Q: What does DFT (PBEsol) give for neutral In on the Pd site (site 4 of 5) in Pd12InSb3 [P4/mmm, no. 123] (32-atom cell, from the pure elements)?
A: The formation energy is 0.6 eV.

Q: What does MACE-MPA-0 (machine-learned potential) give for a (1 1 0)-oriented surface of TiNb2Sn [F-43m, no. 216] (9.3 Å film)?
A: The surface energy is 1.6 J/m².

Q: What does DFT (r2SCAN) give for the (11-20) surface of Ru5RhPt2 [P3m1] (5.4 Å film)?
A: The electron work function is 4.7 eV.

Q: What does hybrid DFT (HSE06) give for a (10-11)-cut slab of Na2Li2PbSb2 (about 8 Å thick (on the ordered crystal's own axes), with Cu for the outermost Li)?
A: The calculated Eg^dir is 0.862 eV.